gas-phase dissociative electron attachment e⁻ + ZnCl(OiPr) → ZnCl⁻ + OiPr by PBE0-D3(BJ)//ωB97X-D3(BJ) (remark: not checked against measurements) => thermochemical threshold energy at 0 K 1.35 eV
gas-phase ion-pair formation e⁻ + ZnH(vinyl) → ZnH⁺ + C2H3⁻ + e⁻ by r2SCAN-D4//ωB97X-D3(BJ) (remark: not checked against measurements) => thermochemical threshold energy at 0 K 10.86 eV
dissociation of an isolated CoHCl molecule into CoH and Cl⁻ upon capture of a free electron by r2SCAN-D4//ωB97X-D3(BJ) (remark: not checked against measurements) => thermochemical threshold energy at 0 K 0.39 eV
the gas-phase dissociative ionization e⁻ + TaCl(OEt) → Ta(OEt) + Cl⁺ + 2 e⁻ by PBE0-D3(BJ)//ωB97X-D3(BJ) (remark: not checked against measurements; a ground state's spin is unsure) => thermochemical threshold energy at 0 K 18.40 eV
gas-phase dissociative ionization e⁻ + InMe2(NMe2) → InMe2⁺ + NMe2 + 2 e⁻ by CCSD(T)//ωB97X-D3(BJ) (remark: not checked against measurements) => thermochemical threshold energy at 0 K 8.65 eV
dissociation of an isolated SnCl(OH)3 molecule into Sn(OH)3 and Cl⁻ upon capture of a free electron by PBE0-D3(BJ)//ωB97X-D3(BJ) (remark: not checked against measurements) => thermochemical threshold energy at 0 K 0.15 eV
gas-phase dissociative electron attachment e⁻ + AlCl2(dmp) → AlCl(dmp) + Cl⁻, dmp: 3-dimethylaminopropyl by ωB97M-V//ωB97X-D3(BJ) (remark: not checked against measurements) => thermochemical threshold energy at 0 K 1.97 eV
gas-phase dissociative electron attachment e⁻ + Rh(EtCp)(CO) → Rh(EtCp)⁻ + CO by B2GP-PLYP-D3(BJ)//ωB97X-D3(BJ) (remark: not checked against measurements; a ground state's spin is unsure) => thermochemical threshold energy at 0 K 1.80 eV